Calculated properties

| Compound | Case | Method | Remark | C_Q (e²qQ/h) of ¹⁷O [MHz] |
|---|---|---|---|---|
| amorphous InGaZnO₄ | O atom (bonded to 1 In, 1 Ga and 2 Zn; 3.49 Å from the defect) at an O vacancy holding one H (charge -1; as H on metal; the missing O was bonded to 2 In and 1 Zn; nearest metals In at 2.0 Å, In at 2.1 Å, Zn at 2.4 Å, Ga at 2.8 Å and Ga at 2.9 Å) | HSE06 on r2SCAN geometries | such values missed their lab check; a learned potential made the glass; metals trap two of the electrons, and in HSE06 such forms are almost never as stable as charge +1 | 1.68 |